Simulation summary

Calculations on the H$_3$PO$_4$-assisted aqueous reaction of H2O with the ring cluster Si(NH$_2$)$_2$NH(SiH$_2$NH) (a model of silicon nitride) that breaks the Si–N bond of Si(NH$_2$)$_2$-NH (3 further explicit waters, etchant at 1 mol/L, associative path) with PBE0-D3(BJ)/SMD//B3LYP-D4 (remark: this method missed its lab check; in ωB97M-V/SMD it lies below a neighboring minimum, so is no barrier from that side) yield a relative Gibbs energy of TS2 (hydrogen transfer, 25 °C, separated reactants as zero) of -20.4 kJ mol⁻¹, a ΔG$_{TS4}$ relative to the sum of the isolated reactants (H transfer, T = 25 °C) of -69.7 kJ mol⁻¹ and a Gibbs free energy of TS5 (H transfer) relative to the separated reactants at 25 °C of -89.6 kJ mol⁻¹.
Calculations on the H$_2$F$_3$⁻ pathway for Si–N cleavage of the SiO_xN_y model cluster Si(OSiH$_3$)$_2$(NH$_2$)-NHSiH$_3$ in water (3 further explicit waters, etchant at 1 mol/L, associative path) with ωB97M-V/C-PCM//B3LYP-D4 (remark: this method missed its lab check; in ωB97M-V/SMD it lies below a neighboring minimum, so is no barrier from that side) yield a relative Gibbs energy of TS2 (hydrogen transfer, 25 °C, separated reactants as zero) of 2.3 kJ mol⁻¹.
Calculations on peroxyacetic acid oxidation of the Si-Si bond in Si(OH)$_3$-Si(SiH$_3$)(GeH$_3$)$_2$, a cluster model of SiGe, in water (3 further explicit waters, etchant at 1 mol/L, multistep oxidation) with r2SCAN-D4/SMD//B3LYP-D4 (remark: this method missed its lab check; in ωB97M-V/SMD it lies below a neighboring minimum, so is no barrier from that side) yield a relative Gibbs energy of TS2 (hydrogen transfer, 25 °C, separated reactants as zero) of 36.9 kJ mol⁻¹.
Calculations on the aqueous cleavage of the Si-Ge bond of SiH3-GeH3 (a cluster model of SiGe) by HF2⁻ with NH4⁺ (3 further explicit waters, etchant at 1 mol/L, its parts already together, associative path) with r2SCAN-D4/SMD//B3LYP-D4 (remark: this method missed its lab check; no saddle was found, so a constrained structure stands in for it) yield a Gibbs energy of the Si–Ge cleavage transition state (TS2) at 25 °C measured from the reactants at infinite separation of 83.3 kJ mol⁻¹.
Calculations on the aqueous peroxyacetic-acid oxidation of the Si-C bond in the SiC-or-SiCO model cluster Si(OH)$_2$F-CH$_2$SiH$_3$ (3 further explicit waters, etchant at 1 mol/L, multistep oxidation) with ωB97M-V/C-PCM//B3LYP-D4 (remark: this method missed its lab check; probably too high, as this functional overestimates saddles with a long O-O bond) yield a second-transition-state Gibbs free energy relative to the reactant asymptote, C-O forms, Si-C breaks, O-O breaks and H transfer, 25 °C of 157.6 kJ mol⁻¹.
With LC-ωPBE-D3(BJ)/SMD//B3LYP-D4, we obtain for the aqueous SiH$_2$(GeH$_3$)-GeH$_3$ + HF$_2$⁻ reaction (Si–Ge cleavage, SiGe cluster model) (4 further explicit waters, etchant at 1 mol/L, associative path) (remark: this method missed its lab check; no saddle was found, so a constrained structure stands in for it; in ωB97M-V/SMD it lies below a neighboring minimum, so is no barrier from that side) a Gibbs energy of the Si–Ge cleavage transition state (TS2) at 25 °C measured from the reactants at infinite separation of 93.8 kJ mol⁻¹.
Calculations on F⁻-induced Ge-Ge bond breaking in GeH$_2$(GeH$_3$)-GeH$_3$ (a germanium cluster model) in water (6 further explicit waters, etchant at 1 mol/L, direct path with no adduct) with r2SCAN-D4/SMD//B3LYP-D4 (remark: this method missed its lab check; no saddle was found, so a constrained structure stands in for it) yield a Gibbs free energy of TS2 (Ge–O bond formation) relative to the separated reactants at 25 °C of 141.9 kJ mol⁻¹.
With r2SCAN-D4/SMD//B3LYP-D4, we obtain for the aqueous cleavage of the Si-Ge bond of Si(GeH3)2(OH)-GeH3 (a cluster model of SiGe) by OH⁻ with N(CH3)4⁺ (3 further explicit waters, etchant at 1 mol/L, its parts already together, associative path) (remark: this method missed its lab check; in ωB97M-V/SMD it lies below a neighboring minimum, so is no barrier from that side; the vibrations don't confirm a saddle) a Gibbs energy of the Si–Ge cleavage transition state (TS2) at 25 °C measured from the reactants at infinite separation of 4.2 kJ mol⁻¹.